r²SCAN and HSE06 gives SrCu3Zr4O12 (Im-3) a largest ω_LO among the polar modes of 705 cm-1.

r²SCAN+rVV10 and PBEsol+U predicts that ZnMnGa4Se8 (C2) has a largest ω_LO among the polar modes of 272 cm-1.

r²SCAN and r²SCAN+rVV10 gives CsLiCl2 (C2/c) a largest ω_LO among the polar modes of 437 cm-1.

r2SCAN meta-GGA gives Cu4HfSe4 (I-42m) a largest ω_LO among the polar modes of 272 cm-1.

r²SCAN and r²SCAN+rVV10 gives Ge8Se7S (P-1) a largest ω_LO among the polar modes of 291 cm-1.

r2SCAN meta-GGA predicts that SrAl4O7 (Pmn2_1) has a largest ω_LO among the polar modes of 978 cm-1.

r2SCAN meta-GGA gives Ti2NiRuSb2 (I-42d) a largest ω_LO among the polar modes of 294 cm-1.

r2SCAN meta-GGA predicts that Ag2CdZn3Ga2S8 (P1) has a largest ω_LO among the polar modes of 381 cm-1.

r2SCAN meta-GGA predicts that Ca2GeO4 (Fddd) has a largest ω_LO among the polar modes of 794 cm-1.

r²SCAN and r²SCAN+rVV10 gives CsLaCdTe3 (Cmcm) a largest ω_LO among the polar modes of 167 cm-1.

r2SCAN meta-GGA gives Ba3Lu4O9 (R3) a largest ω_LO among the polar modes of 685 cm-1.

r2SCAN meta-GGA predicts that Y2O2Se (P6_3/mmc) has a largest ω_LO among the polar modes of 566 cm-1.

r²SCAN+U and HSE06 gives double perovskite La2CoPtO6 a largest ω_LO among the polar modes of 647 cm-1.

r²SCAN+U and HSE06 gives FeZrSbO6 (P312) a largest ω_LO among the polar modes of 754 cm-1.

r²SCAN and r²SCAN+rVV10 gives Ba4In2Se2S5 (P4/mbm) a largest ω_LO among the polar modes of 367 cm-1.

r²SCAN and r²SCAN+rVV10 predicts that ZnIn3AsTe4 (P1) has a largest ω_LO among the polar modes of 230 cm-1.

r²SCAN and r²SCAN+rVV10 predicts that GaSiTe3 (P-31m) has a largest ω_LO among the polar modes of 368 cm-1.

PBEsol+U gives Eu(ClO4)3 (P63/m) a largest ω_LO among the polar modes of 1275 cm-1.

r2SCAN meta-GGA predicts that RbGa3(SeO3)2F6 (P63mc) has a largest ω_LO among the polar modes of 901 cm-1.

r2SCAN meta-GGA gives Ca2HfZrO6 (P2_1/c) a largest ω_LO among the polar modes of 723 cm-1.

r²SCAN+U and HSE06 gives AgNiF5 (C2/c) a largest ω_LO among the polar modes of 619 cm-1.

r²SCAN+U and HSE06 predicts that NiGeO3 (R-3) has a largest ω_LO among the polar modes of 728 cm-1.

r²SCAN and r²SCAN+rVV10 gives SrCa8As6 (R-3) a largest ω_LO among the polar modes of 264 cm-1.

r2SCAN meta-GGA gives MgZn3S4 (Pm) a largest ω_LO among the polar modes of 400 cm-1.

r²SCAN+U and HSE06 predicts that Sr2FeSbO6 (C2/m) has a largest ω_LO among the polar modes of 752 cm-1.

r²SCAN and r²SCAN+rVV10 gives RhBr3 (C2/m) a largest ω_LO among the polar modes of 259 cm-1.

r2SCAN meta-GGA gives Zn2InSbO6 (R3) a largest ω_LO among the polar modes of 706 cm-1.

r2SCAN meta-GGA gives Ba6Y2W3O18 (R-3m) a largest ω_LO among the polar modes of 848 cm-1.

r2SCAN meta-GGA predicts that α′-Ga2S3 (Cc) has a largest ω_LO among the polar modes of 429 cm-1. As measured, Ga2S3 (γ, F-43m) has a zone-centre LO phonon of 10.8 THz, or 360 cm⁻¹ (298 K, infrared reflectivity).

r2SCAN meta-GGA predicts that LaB3O6 (P2_1/c) has a largest ω_LO among the polar modes of 1275 cm-1.

PBEsol+U predicts that MnSb2F12 (P-1) has a largest ω_LO among the polar modes of 693 cm-1.

r²SCAN and r²SCAN+rVV10 gives SnSiSe4 (P-42c) a largest ω_LO among the polar modes of 467 cm-1.